## Cu₃Sc₃SiSe₈ (space group P4̄, #81)
AM05 results
remark: doubtful: it includes the strain energy of another functional's geometry
formation energy: -0.81 eV per atom

## La₂Ir₂Cu(100) (space group Immm, #71), 8.6 Å slab
optB88-vdW results
remark: doubtful
density of states within about 0.2 eV of the Fermi level: 0.716 states/eV per atom